Simulation summary

| Compound | Symmetry | Case | Functional | Remark | Result |
|---|---|---|---|---|---|
| two-atom system of uncharged S and Ge in free space | - | lowest electronic state found, relative to the separate atoms | scalar-relativistic r2SCAN | not checked against measurements | E_int at R = 0.2 Å 9647.4 eV; E_int at R = 0.25 Å 5992.5 eV; E_int at R = 0.3 Å 3869.2 eV; E_int at R = 0.35 Å 2613.4 eV; E_int at R = 0.4 Å 1843.9 eV; E_int at R = 0.45 Å 1350.8 eV |
| amorphous Ga2O3 (a-Ga2O3) | - | Ga atom (neighbours O at 1.92, 1.97, 1.97, 2.00, 2.01 and 2.12 Å; nearest metal Ga at 2.89 Å; 3.63 Å from the defect) at interstitial H (charge +1; as a hydroxyl; nearest metals Ga at 2.4 Å, Ga at 2.5 Å, Ga at 2.8 Å, Ga at 3.3 Å and Ga at 3.3 Å) | DFT-r2SCAN | not checked against measurements; a learned potential made the glass; includes a lasting rearrangement of the glass; without the cell's charged background, about 0.2 eV higher per unit of positive charge; with the core hole its sign may differ | initial-state Ga 1s core-level binding energy shift relative to the Ga average in the defect-free film -0.43 eV; Ga 1s BE shift (initial state only, same atom, defective minus pristine) -0.45 eV |
| Sn_3 cluster on α-cristobalite SiO2(101) functionalized with F at 4.9 per nm² | - | unreacted with the surface | DFT-PBEsol | the same calculation in r2SCAN+rVV10 missed its lab check | energy of the heaped or upright form less the flat-lying form 0.04 eV |
| rutile (TiO2) | - | Ti vacancy defect (Vac_Ti), charge 0, spin 1, about C1 symmetry, nucleus: O with 1 O at 1.21 Å, part of the defect and with the most spin | r2SCAN on HSE06 geometries | the state is in doubt | eQV_zz/h at the ¹⁷O nucleus -8.78 MHz; N↑ − N↓ in the atom's Voronoi cell 1.023 electrons |
| amorphous InGaZnO4 generated with a cooling rate of 3 K/ps | - | O atom (bonded to 2 In and 2 Zn; 2.83 Å from the defect) at interstitial H (charge +1; as a hydroxyl; nearest metals Zn at 2.3 Å, Ga at 2.4 Å, In at 2.5 Å, In at 2.8 Å and Zn at 3.0 Å) | LAK on r2SCAN geometries | such values missed their lab check; a learned potential made the glass; includes a lasting rearrangement of the glass; the sign means little, as η is near 1 | ¹⁷O QCC (C_Q) -2.35 MHz |
| solution-phase reaction HF + Si(NH2)2(OSiH3)(NHSiH3) → SiH3(NH2) + SiF(NH2)2(OSiH3) (solvent: water) | - | undissociated molecules at 1 mol/L in pure water, no explicit solvent | LC-ωPBE-D3(BJ)/SMD//B3LYP-D4 | checked against only a few measurements; the continuum hydrates HF too weakly | reaction free energy at 25 °C -74.9 kJ/mol |
| non-crystalline SrTiO3 | - | reaction Ti-O + H2O → Ti-OH + H-O of one molecule with one Ti-O bond, at one 1.87 Å bond picked as typical, with the attacked Ti bonded to 4 O, and the leaving O to 2 Ti and 2 Sr at angles of 89°, 91° and 136° to the bond | rev-vdW-DF2 on r2SCAN+rVV10 geometries | barely checked against measurements; a learned potential made the glass; other bonds change too; probably about 0.2 eV too low, to judge by coupled cluster on molecules; the search is unsure in glasses with a metal; includes the molecule's move from another atom, where it may react more easily; leaves out any barrier to the bond's final parting; a higher saddle may lie on the way | E_act with respect to the molecule's most favorable state next to the bond 0.40 eV |
| MgO | Fm-3m | Sn substitutional on Mg (Sn_Mg), charge +2 | DFT-HSE06 | - | Sn self-force constant (same in all directions) 31.7 eV/Å² |
| NO adlayer on the Si-terminated C49-TiSi2(021) surface (a < c < b) | - | 1.36 nm² cell | rev-vdW-DF2 | at best metastable in rev-vdW-DF2 | φ (coverage 3.7 nm⁻²) 4.87 eV; q_Bader per adsorbate (average, 3.7 nm⁻²) -2.17 e |
| (100)-cut slab of alpha-PbO2-type SnO2 (Pbcn) with 4 cationic layers and vacuum on both sides | - | indexed on a 4.7 × 5.7 × 5.2 Å cell, bare | one-shot HSE06 on r2SCAN+rVV10 orbitals and geometries | not checked against measurements; a one-shot gap may be too wide; the k-mesh can miss a band edge | mean electron affinity χ of the two faces, referenced to the bulk conduction band minimum 6.63 eV |
| amorphous In-Ga-Zn oxide (In:Ga:Zn = 10:1:1) | - | O atom (bonded to 4 In; 2.93 Å from the defect) at interstitial H (charge -1; as H on metal; nearest metals In at 1.8 Å, In at 2.1 Å, In at 2.8 Å, In at 2.8 Å and In at 2.8 Å) | HSE06 on r2SCAN geometries | such values missed their lab check; a learned potential made the glass; usually not the lowest form at this charge | ¹⁷O QCC (C_Q) -1.45 MHz |
| bare (110) face of tungsten | - | reaction Hf(NMe2)4 → Hf(NMe2)3* + NMe2* (Hf(NMe2)4 = tetrakis(dimethylamido)hafnium) at a full inhibitor layer of pyridine (bound by pyridine → C5H4N* + ½ H2; 4.7 per nm²), 1.48 nm² cell | optB88-vdW//r2SCAN+rVV10 | not checked against measurements; the inhibitors move aside, over an unknown barrier | reaction energy with the products still adsorbed, referenced to the separated reactants 1.49 eV |
| surface reaction HI(ads) + O(ads) → OH(ads) + I(ads) on Si-terminated IrSi(011) (b < a < c setting) | - | - | rev-vdW-DF2 | this method missed its lab check | activation energy E_a (reference: reactants adsorbed separately) 0.09 eV |
| CuAl2 | I4/mcm | Zr diffusion by exchange with a vacancy, on Al's site, paired with a vacancy of Al | DFT-r2SCAN | - | zirconium Bader net charge in the minimum-energy state 1.31 e; local magnetic moment on Zr in the most stable configuration 0.0 μB; ΔV_rel (ground state) -6.2 Å3; shortest Zr-Al distance in the lowest-energy state 2.87 angstrom; shortest Zr-Cu distance in the lowest-energy state 3.18 angstrom |
| cyclopentadienyl overlayer on CoSi2(111) (Si-terminated) | - | 1.12 nm² cell | optB88-vdW//rev-vdW-DF2 | not checked against measurements; lies above a mixture of thinner and denser layers in rev-vdW-DF2; the thin slab's top layer has slid | average formation energy per adsorbate at a coverage of 4.5 nm⁻², relative to gas-phase CH4 and H2 5.90 eV |
| gas-phase reaction [Ge(NMe2)2]2 → 2 Ge(NMe2)2 | - | - | a collision-limit estimate on ωB97M-V//PBE0-D3(BJ) | not checked against measurements; at the collision or kT/h limit | log10 of the upper limit to the high-pressure-limit rate constant (s⁻¹) at 400 °C 13.1 |
| bare Ge(100), with buckled dimers (p(2×2)) | - | reaction MoO2Cl* → MoO2* + Cl* (further dissociation; following MoO2Cl2 → MoO2Cl* + Cl*; the grafted Mo is bonded to three Ge of the surface), 1.28 nm² cell | transition-state theory on RPBE//r2SCAN+rVV10 | not checked against measurements; a lower path may exist | log10[k(100 °C)/s⁻¹] -8.2; log10[k(200 °C)/s⁻¹] -3.9; log10[k(300 °C)/s⁻¹] -1.1; log10[k(400 °C)/s⁻¹] 0.9 |
| bare Cu2O(111) | - | reaction Cu* + NbF5(g) → [1 Nb in Cu's place, with 4 F adsorbed]* + CuF(g) at a top Cu atom (originally bonded to 1 O), 1.24 nm² cell | r2SCAN+rVV10 | not checked against measurements; another spin state is close in energy; its electronic state is in doubt; the new atom lies far from the old one's site | reaction energy of the conversion 1.24 eV |
| gas-phase ion-pair formation e⁻ + SiI(NMe2)2 → SiI(NMe2)⁺ + NMe2⁻ + e⁻ | - | - | r2SCAN-D4//ωB97X-D3(BJ) | not checked against measurements | thermochemical threshold at 0 K 9.62 eV |
| the second intermediate in the aqueous cleavage of the Si-O bond of Si(OH)3-OGe(OH)3 (a cluster model of SiGe's oxide) by acid hydrolysis with H3O⁺ | - | 3 further explicit waters, etchant at 1 mol/L, associative path; at this point: adduct | ωB97M-V/SMD//B3LYP-D4 | - | Si(central)–O(leaving) Wiberg index 0.34; intrinsic atomic orbital (IAO) charge on the Si center 1.89 e; IAO charge on the leaving O -0.80 e |
| bare Mo(110) | - | reaction MoOCl4 → MoOCl3* + Cl* at a full inhibitor layer of trimethoxy(propyl)silane (bound by Si(nPr)(OMe)3 → SiC5H13O2* + CH2O* + ½ H2; 2.0 per nm²), 1.54 nm² cell, gas at 10 Pa | transition-state theory on rev-vdW-DF2//r2SCAN+rVV10 | not checked against measurements; an unconfirmed saddle; the inhibitors move aside, over an unknown barrier; the product can fall back, so it assumes a further step that takes 1 s; with estimated vibrations | log10(r_net / s⁻¹) per site at 250 °C, competing reactions neglected -0.5; log10(r_net / s⁻¹) per site at 400 °C, competing reactions neglected -0.4; log10(r_net / s⁻¹) per site at 550 °C, competing reactions neglected -0.3 |
| a-In–Ga–Zn–O with cation ratio In:Ga:Zn = 4:1:1 | - | O atom (bonded to 4 In; 3.41 Å from the defect) at interstitial H (charge +1; as a hydroxyl; nearest metals In at 2.3 Å, In at 2.6 Å, Zn at 2.6 Å, In at 2.6 Å and In at 2.8 Å) | DFT-r2SCAN | not checked against measurements; a learned potential made the glass; without the cell's charged background, about 0.2 eV higher per unit of positive charge; with the core hole its sign may differ | initial-state O 1s core-level binding energy shift relative to the O average in the defect-free film -0.16 eV; O 1s BE shift (initial state only, same atom, defective minus pristine) 0.30 eV |
| polar orthorhombic (Pca21) HfO2 with uncompensated vacancies on 3.12% of the O sites | - | (111) film at -2% biaxial strain, Hf32O62 cell, uniform polarization reversal through the tetragonal structure | DFT (LDA) | the same calculation in r2SCAN+rVV10 missed its lab check; real films switch at far lower fields | forward intrinsic coercive field (maximum-slope estimate from the switching path) 16.3 MV/cm; intrinsic E_c from the steepest slope of the path (backward) 16.5 MV/cm |
| alpha-Al2O3 | - | Zn substitutional on Al next to H in an interstitial position (Zn_Al–H_i), charge 0, atom: Zn with 6 O at 1.85 to 2.40 Å, part of the defect | r2SCAN ΔSCF | such values missed their lab check, which had only other elements | ΔE_B(Zn 2p) relative to Zn_Al (q = -1) 0.90 eV; initial-state Zn 2p binding-energy shift with respect to the Zn_Al defect with charge -1 1.02 eV; core-hole screening contribution to the Zn 2p binding-energy shift with respect to substitutional Zn_Al with charge -1 -0.12 eV |